DFT results

| Crystal | Case | Method | Remark | Result |
|---|---|---|---|---|
| a-InGaZnO4 obtained at a quenching rate of 3 K ps⁻¹ | O atom (bonded to 1 In, 1 Ga and 1 Zn; 3.63 Å from the defect) at interstitial H (charge -1; as a hydroxyl; nearest metals Ga at 2.5 Å, Zn at 2.5 Å, In at 2.6 Å, In at 2.6 Å and Zn at 3.3 Å) | LAK on r2SCAN geometries | such values missed their lab check; a learned potential made the glass; it may ionize in a larger cell; metals trap two of the electrons, and in HSE06 such forms are almost never as stable as charge +1 | ¹⁷O quadrupolar coupling constant C_Q 4.65 MHz |
| amorphous multicomponent oxide with In, Ga and Zn cations in a mole ratio of 5:1:6 | O atom (bonded to 1 In and 3 Zn; 3.20 Å from the defect) at an O vacancy (charge +2; the missing O was bonded to 1 In, 1 Ga and 1 Zn; nearest metals Zn at 2.4 Å, Ga at 2.7 Å, In at 2.8 Å, Zn at 3.2 Å and Zn at 3.3 Å) | DFT-r2SCAN | such values missed their lab check; a learned potential made the glass; the sign means little, as η is near 1 | ¹⁷O quadrupolar coupling constant C_Q 1.93 MHz; asymmetry parameter η of the electric field gradient tensor 0.95 |
| amorphous Ga-Zn oxide (Ga:Zn = 2:1) | O atom (bonded to 2 Ga and 2 Zn; to 2 Ga and 1 Zn without the defect; 3.68 Å from the defect) at interstitial H (charge +1; as a hydroxyl; nearest metals Ga at 2.4 Å, Ga at 2.5 Å, Zn at 2.8 Å, Zn at 2.9 Å and Zn at 3.3 Å) | LAK on r2SCAN geometries | such values missed their lab check; a learned potential made the glass; includes a lasting rearrangement of the glass | ¹⁷O quadrupolar coupling constant C_Q 3.28 MHz |
| a-Ga-Zn-O (cation ratio Ga:Zn = 5:1) | O atom (neighbours Ga at 1.78 Å (which has 4 O), Ga at 1.79 Å (5 O); 2.93 Å from the defect) at an O vacancy (charge 0; the missing O was bonded to 3 Ga; nearest metals Ga at 1.4 Å, Ga at 1.5 Å, Ga at 2.1 Å, Ga at 3.2 Å and Ga at 3.3 Å) | DFT-r2SCAN | such values missed their lab check; a learned potential made the glass | ¹⁷O quadrupolar coupling constant C_Q 5.61 MHz; asymmetry parameter η of the electric field gradient tensor 0.81 |
| amorphous form of Ga2O3 | O atom (bonded to 3 Ga; 3.01 Å from the defect) at interstitial H (charge -1; as a hydroxyl; nearest metals Ga at 2.4 Å, Ga at 2.7 Å, Ga at 2.8 Å, Ga at 2.9 Å and Ga at 3.1 Å) | DFT-r2SCAN | such values missed their lab check; a learned potential made the glass; metals trap two of the electrons, and in HSE06 such forms are almost never as stable as charge +1 | ¹⁷O quadrupolar coupling constant C_Q 5.78 MHz; asymmetry parameter η of the electric field gradient tensor 0.39 |
| a-In-Ga-O (cation ratio In:Ga = 1:2) | O atom (bonded to 2 In and 2 Ga; 3.73 Å from the defect) at an O vacancy (charge 0; the missing O was bonded to 4 In; nearest metals In at 1.9 Å, In at 2.1 Å, In at 2.2 Å, Ga at 3.3 Å and In at 3.6 Å) | DFT-r2SCAN | such values missed their lab check; a learned potential made the glass | ¹⁷O quadrupolar coupling constant C_Q 3.21 MHz; asymmetry parameter η of the electric field gradient tensor 0.28 |
| amorphous In-Ga-Zn oxide (In:Ga:Zn = 4:1:1) | O atom (bonded to 4 In at 2.06 to 2.47 Å), defect-free, quenched sample 1 | DFT-r2SCAN | such values missed their lab check; a learned potential made the glass | ¹⁷O quadrupolar coupling constant C_Q 3.56 MHz; asymmetry parameter η of the electric field gradient tensor 0.55 |
| amorphous In-Ga-Zn oxide (In:Ga:Zn = 2:1:1) | O atom (bonded to 3 In and 1 Ga at 1.97 to 2.29 Å), defect-free, quenched sample 6 | LAK on r2SCAN geometries | such values missed their lab check; a learned potential made the glass | ¹⁷O quadrupolar coupling constant C_Q -1.45 MHz |
| a-In-Ga-O (cation ratio In:Ga = 1:1) | O atom (bonded to 1 In and 2 Ga; to 3 Ga without the defect; 2.11 Å from the defect) at an O vacancy holding one H (charge +1; as H on metal; the missing O was bonded to 2 In and 1 Ga; nearest metals In at 1.8 Å, In at 2.0 Å, Ga at 2.8 Å, In at 3.6 Å and Ga at 3.7 Å) | DFT-r2SCAN | such values missed their lab check; a learned potential made the glass; includes a lasting rearrangement of the glass | ¹⁷O quadrupolar coupling constant C_Q 5.50 MHz; asymmetry parameter η of the electric field gradient tensor 0.30 |
| amorphous multicomponent oxide with In, Ga and Zn cations in a mole ratio of 1:3:2 | O atom (bonded to 1 In, 2 Ga and 1 Zn; 3.68 Å from the defect) at interstitial H (charge +1; as a hydroxyl; nearest metals Ga at 2.3 Å, Zn at 2.7 Å, In at 2.7 Å, Ga at 2.9 Å and In at 2.9 Å) | LAK on r2SCAN geometries | such values missed their lab check; a learned potential made the glass | ¹⁷O quadrupolar coupling constant C_Q -3.11 MHz |
| amorphous multicomponent oxide with In, Ga and Zn cations in a mole ratio of 4:2:3 | O atom (bonded to 1 Ga and 2 Zn; 3.46 Å from the defect) at interstitial H (charge -1; as a hydroxyl; nearest metals Zn at 2.4 Å, Ga at 2.5 Å, Zn at 3.0 Å, In at 3.2 Å and Ga at 3.3 Å) | DFT-r2SCAN | such values missed their lab check; a learned potential made the glass; it may ionize in a larger cell; metals trap two of the electrons, and in HSE06 such forms are almost never as stable as charge +1; includes a lasting rearrangement of the glass; the sign means little, as η is near 1 | ¹⁷O quadrupolar coupling constant C_Q 5.22 MHz; asymmetry parameter η of the electric field gradient tensor 0.94 |
| amorphous multicomponent oxide with In, Ga and Zn cations in a mole ratio of 2:2:1 | O atom (bonded to 1 In, 1 Ga and 2 Zn at 1.88 to 2.16 Å), no defects, quench #2 | HSE06 on r2SCAN geometries | such values missed their lab check; a learned potential made the glass | ¹⁷O quadrupolar coupling constant C_Q 2.14 MHz |
| amorphous multicomponent oxide with In, Ga and Zn cations in a mole ratio of 3:1:2 | O atom (neighbours Zn at 1.95 Å (which has 4 O), Zn at 2.14 Å (4 O), In at 2.16 Å (5 O), In at 2.25 Å (5 O); 2.63 Å from the defect) at an O vacancy (charge 0; the missing O was bonded to 1 In and 3 Zn; nearest metals In at 1.7 Å, Zn at 2.0 Å, Zn at 2.3 Å, Zn at 2.5 Å and Zn at 3.4 Å) | LAK on r2SCAN geometries | such values missed their lab check; a learned potential made the glass; it may ionize in a larger cell | ¹⁷O quadrupolar coupling constant C_Q 2.88 MHz; asymmetry parameter η of the electric field gradient tensor 0.55 |
| amorphous multicomponent oxide with In, Ga and Zn cations in a mole ratio of 1:2:1 | O atom (bonded to 2 In and 2 Zn; 3.46 Å from the defect) at interstitial H (charge -1; as H on metal; nearest metals Zn at 1.5 Å, Ga at 2.1 Å, In at 3.3 Å, Zn at 3.4 Å and Ga at 3.5 Å) | HSE06 on r2SCAN geometries | such values missed their lab check; a learned potential made the glass; usually not the lowest form at this charge; includes a lasting rearrangement of the glass; the sign means little, as η is near 1 | ¹⁷O quadrupolar coupling constant C_Q 2.66 MHz |
| amorphous In-Zn oxide (In:Zn = 1:3) | O atom (bonded to 1 In and 3 Zn; 2.77 Å from the defect) at interstitial H (charge -1; as a hydroxyl; nearest metals Zn at 2.3 Å, Zn at 2.4 Å, In at 2.7 Å, Zn at 2.7 Å and Zn at 2.8 Å) | DFT-r2SCAN | such values missed their lab check; a learned potential made the glass; it may ionize in a larger cell; metals trap two of the electrons, and in HSE06 such forms are almost never as stable as charge +1 | ¹⁷O quadrupolar coupling constant C_Q 3.16 MHz; asymmetry parameter η of the electric field gradient tensor 0.28 |
| amorphous multicomponent oxide with In, Ga and Zn cations in a mole ratio of 5:1:3 | O atom (bonded to 2 In, 1 Ga and 1 Zn; 3.77 Å from the defect) at an O vacancy (charge +2; the missing O was bonded to 3 In and 1 Zn; nearest metals In at 2.3 Å, In at 2.7 Å, Zn at 2.7 Å, In at 2.8 Å and In at 3.4 Å) | DFT-r2SCAN | such values missed their lab check; a learned potential made the glass; includes a lasting rearrangement of the glass | ¹⁷O quadrupolar coupling constant C_Q 1.50 MHz; asymmetry parameter η of the electric field gradient tensor 0.61 |
| amorphous multicomponent oxide with In, Ga and Zn cations in a mole ratio of 2:1:2 | O atom (bonded to 1 In, 1 Ga and 1 Zn; to 2 In, 1 Ga and 1 Zn without the defect; 3.06 Å from the defect) at an O vacancy (charge +2; the missing O was bonded to 2 In, 1 Ga and 1 Zn; nearest metals Zn at 2.0 Å, Ga at 2.4 Å, In at 2.4 Å, In at 2.4 Å and Zn at 3.2 Å) | DFT-r2SCAN | such values missed their lab check; a learned potential made the glass; includes a lasting rearrangement of the glass | ¹⁷O quadrupolar coupling constant C_Q 2.73 MHz; asymmetry parameter η of the electric field gradient tensor 0.78 |
| a-In-Zn-O (cation ratio In:Zn = 5:1) | O atom (bonded to 4 In; 2.86 Å from the defect) at an O vacancy (charge +2; the missing O was bonded to 3 In; nearest metals In at 2.0 Å, In at 2.3 Å, In at 2.7 Å, In at 3.2 Å and In at 3.3 Å) | DFT-r2SCAN | such values missed their lab check; a learned potential made the glass | ¹⁷O quadrupolar coupling constant C_Q -1.54 MHz; asymmetry parameter η of the electric field gradient tensor 0.36 |
| amorphous form of In2O3 | O atom (bonded to 4 In; 3.53 Å from the defect) at interstitial H (charge -1; as H on metal; nearest metals In at 1.9 Å, In at 2.0 Å, In at 2.9 Å, In at 3.0 Å and In at 3.2 Å) | DFT-r2SCAN | such values missed their lab check; a learned potential made the glass; usually not the lowest form at this charge; the sign means little, as η is near 1 | ¹⁷O quadrupolar coupling constant C_Q 1.56 MHz; asymmetry parameter η of the electric field gradient tensor 0.92 |
| a-In-Ga-O (cation ratio In:Ga = 1:5) | O atom (bonded to 1 In and 2 Ga; 3.23 Å from the defect) at an O vacancy holding one H (charge -1; as H on metal; the missing O was bonded to 3 Ga; nearest metals Ga at 2.1 Å, Ga at 2.2 Å, Ga at 2.3 Å, Ga at 3.1 Å and Ga at 3.7 Å) | LAK on r2SCAN geometries | such values missed their lab check; a learned potential made the glass; metals trap two of the electrons, and in HSE06 such forms are almost never as stable as charge +1; includes a lasting rearrangement of the glass | ¹⁷O quadrupolar coupling constant C_Q 3.19 MHz |
| amorphous multicomponent oxide with In, Ga and Zn cations in a mole ratio of 1:4:1 | O atom (bonded to 1 In and 2 Ga; 3.64 Å from the defect) at interstitial H (charge -1; as H on metal; nearest metals Zn at 1.6 Å, Ga at 1.8 Å, Ga at 2.7 Å, Ga at 3.4 Å and Ga at 3.4 Å) | HSE06 on r2SCAN geometries | such values missed their lab check; a learned potential made the glass; usually not the lowest form at this charge | ¹⁷O quadrupolar coupling constant C_Q 5.70 MHz |